Crystal	System	Functional	Bader charge of the Ni atom [e]	Total Bader charge of the ligands [e]	Outward displacement of the Ni atom [Å]	Length of the Ni atom's shortest bond to the surface [Å]	Number of the Ni atom's remaining bonds to the surface
NiF2 (110) surface	top Ni atom (originally bonded to 5 F) carrying 1 OCH3 (the surface has 1 F fewer), 1.20 nm² surface cell	r²SCAN+rVV10	1.43	-0.56	0.00	1.95	4